[HSE06] orthorhombic SO2F2 (sulfuryl fluoride) (space group Fmm2): computed energy gap = 8.2 eV
[HSE06] monoclinic KBa5Hf4RuTcO18 (space group P2/m): computed energy gap = 1.3 eV
[HSE06] La4GdO7 (space group R-3m): computed energy gap = 0.5 eV
[r2SCAN] tetragonal Al4Ge3 (space group P-4): computed energy gap = 0.0 eV